{"formula": "CrF3", "sg": "R-3", "xc": "r2SCAN+U+rVV10 shifted to the HSE06 gap", "refractive index n (λ → ∞)": 1.56, "electronic contribution to the dielectric constant": 2.44, "n(589 nm)": 1.58, "long-wavelength Δn": 0.077, "birefringence Δn at 589 nm": 0.081, "reciprocal dispersive power": 56, "measured": "CrF3 (R-3c): refractive index 1.582 (at 589 nm, along c)"}
{"formula": "LiTiCoGe", "sg": "F-43m", "xc": "DFT-r2SCAN", "average volume of lithium atoms by Bader partitioning [Å³]": 2.8, "average volume of titanium atoms by Bader partitioning [Å³]": 10.6, "average volume of cobalt atoms by Bader partitioning [Å³]": 15.7, "average volume of germanium atoms by Bader partitioning [Å³]": 19.2}
{"formula": "chalcopyrite Ga2AsP", "xc": "DFT-r2SCAN", "bulk modulus under hydrostatic loading [GPa]": 80.0}
{"formula": "C11H9N3O2", "sg": "P21", "xc": "r2SCAN+rVV10 shifted to the HSE06 gap", "calculated absorption onset relative to the band gap [eV]": 0.15, "direct absorption edge (α = 10 μm⁻¹) [eV]": 2.47, "direct-transition absorption coefficient α(589 nm) [per μm]": 0.00, "ideal solar conversion efficiency of a 0.5 micron thick PV cell without phonon-assisted absorption [%]": 8.9}